| compound | space group | system | functional | result |
|---|---|---|---|---|
| Ca3Ni4In4 | I-43m, No. 217 | wavelength: 633, thickness: 10 | r2SCAN | chroma √(a*² + b*²) 6; total solar absorptance of a smooth, flat surface 41 %; visible light transmission (VLT) at 10 nm film thickness 30 %; width of the photon-energy interval showing hyperbolic behaviour 0.00 eV; ΔR between polarizations at 633 nm 0 points |
| BiThN | P4/nmm, No. 129 | wavelength: 1064, thickness: 10 | r2SCAN | chroma √(a*² + b*²) 12; total solar absorptance of a smooth, flat surface 40 %; visible light transmission (VLT) at 10 nm film thickness 69 %; width of the photon-energy interval showing hyperbolic behaviour 1.66 eV; ΔR between polarizations at 1064 nm 70 points |
| SrZn2 | Imma, No. 74 | wavelength: 633, thickness: 10 | PBEsol | chroma √(a*² + b*²) 4; total solar absorptance of a smooth, flat surface 33 %; visible light transmission (VLT) at 10 nm film thickness 26 %; width of the photon-energy interval showing hyperbolic behaviour 0.00 eV; ΔR between polarizations at 633 nm 1 points |
| Os2Rh | Cmcm, No. 63 | wavelength: 633, thickness: 10 | r2SCAN | chroma √(a*² + b*²) 1; total solar absorptance of a smooth, flat surface 30 %; daylight transmission through a film of thickness 10 nm 9 %; width of the photon-energy interval showing hyperbolic behaviour 0.00 eV |
| Mg4Hg3P2 | P-3m1, No. 164 | wavelength: 532, thickness: 10 | PBEsol | chroma √(a*² + b*²) 3; total solar absorptance of a smooth, flat surface 32 %; daylight transmission through a film of thickness 10 nm 16 %; width of the photon-energy interval showing hyperbolic behaviour 0.00 eV |
| CaPt2Ge2 | P4/nmm, No. 129 | wavelength: 633, thickness: 10 | PBEsol | chroma √(a*² + b*²) 20; total solar absorptance of a smooth, flat surface 36 %; visible light transmission (VLT) at 10 nm film thickness 43 %; width of the photon-energy interval showing hyperbolic behaviour 0.00 eV; ΔR between polarizations at 633 nm 10 points |
| SnNb2CCl2 | P-3m1 | wavelength: 633, thickness: 10 | PBEsol | chroma √(a*² + b*²) 3; total solar absorptance of a smooth, flat surface 38 %; visible light transmission (VLT) at 10 nm film thickness 41 %; width of the photon-energy interval showing hyperbolic behaviour 0.62 eV; ΔR between polarizations at 633 nm 29 points |
| PtAlGe | F-43m, No. 216 | wavelength: 633, thickness: 10 | PBEsol | chroma √(a*² + b*²) 1; total solar absorptance of a smooth, flat surface 39 %; daylight transmission through a film of thickness 10 nm 36 %; width of the photon-energy interval showing hyperbolic behaviour 0.00 eV |